Calculated properties

PtRuTiHfSb₂ (space group No. 9) | SevenNet-l3i5 (machine-learned potential) | bulk modulus B: 153 GPa